DFT results

## the reaction CH3CCHCCH* → CH2CCHCCH* + H* on Al-terminated NiAl(100)
harmonic transition-state theory on rev-vdW-DF2 results
remark: this method missed its lab check on barriers
200 °C forward rate constant, log10(k/s⁻¹): 4.7
300 °C forward rate constant, log10(k/s⁻¹): 6.2
400 °C forward rate constant, log10(k/s⁻¹): 7.2
300 °C reverse rate constant per site at unit coverages, log10(k/s⁻¹): 5.0

## the reaction MoCp(CO)2(NO)* → Mo(CO)2(NO)* + (Cp)* on Mo(111)
harmonic transition-state theory on r²SCAN+rVV10//rev-vdW-DF2 results
remark: the same calculation in rev-vdW-DF2 missed its lab check on barriers; an adsorbate's ring lies on the surface, and has nearly left its metal; it probably has a faster way to split
200 °C forward rate constant, log10(k/s⁻¹): 5.5
300 °C forward rate constant, log10(k/s⁻¹): 6.9
400 °C forward rate constant, log10(k/s⁻¹): 8.0

## the reaction SiClF* → SiCl* + F* on Co/Si-terminated CoSi2(110)
harmonic transition-state theory on optB88-vdW//rev-vdW-DF2 results
remark: the same calculation in rev-vdW-DF2 missed its lab check on barriers
200 °C forward rate constant, log10(k/s⁻¹): 5.2
300 °C forward rate constant, log10(k/s⁻¹): 6.5
400 °C forward rate constant, log10(k/s⁻¹): 7.4
300 °C reverse rate constant per site at unit coverages, log10(k/s⁻¹): 5.3

## the reaction HCOOH* → HCO* + OH* on Ru(0001) precovered with 0.6 cymene per nm², 1.59 nm² cell, cymene: p-cymene
harmonic transition-state theory on RPBE//rev-vdW-DF2 results
200 °C forward rate constant, log10(k/s⁻¹): 6.1
300 °C forward rate constant, log10(k/s⁻¹): 7.2
400 °C forward rate constant, log10(k/s⁻¹): 7.9